First-principles data

Within r2SCAN+rVV10, a hexagonal YSi2(11-20)/orthorhombic PtSi(101) stack, lattice match 2 is found to have an ideal work of separation (W_sep) of 2.26 J/m^2, a smallest cross-interface atomic separation of 2.32 Å and a work function of YSi2 minus that of PtSi of -1.24 eV.
Within r2SCAN+rVV10, a hexagonal Zr5Ge3(0001)/rhombohedral Al2O3(0001) stack (remark: this method failed a lab check: work of separation) is found to have an ideal work of separation (W_sep) of 2.71 J/m^2.